- Al2GaN3 (I4/mmm), at 10 GPa: DFT (r2SCAN) lattice parameter along the a axis 2.867 Å, unit cell dimension c 12.18 Å, mass per unit volume 5.498 g/cm3, mean nearest-neighbor separation 1.998 Å, shortest N–neighbor distance in the first coordination shell 1.984 Å, maximum first-shell bond length around nitrogen 2.064 Å
- ZnLaPO (R-3m): HSE03 calculated band gap Eg 1.82 eV [observed: ZnLaPO (P4/nmm): band gap = 1.5 eV (approximate)]
- MoTa2 (Fmmm): HISS calculated band gap Eg 0.00 eV
- SrNaAs (F-43m): PET-OMAD-S (machine-learned potential) bulk modulus K 30 GPa